compound	system	method	remark	core-level Te 3d binding-energy shift (relative to the perfect crystal) [eV]	initial-state part of the Te 3d shift (relative to the perfect crystal) [eV]	final-state (screening) part of the Te 3d shift (relative to the perfect crystal) [eV]
CdTe	H_i-Ag_Cd complex, charge 0, atom: Te with 1 H at 1.70 Å and 3 Cd at 2.92 Å, 1.7 Å from the defect	r2SCAN ΔSCF	such values missed their lab check, which had only other elements	0.82	0.66	0.16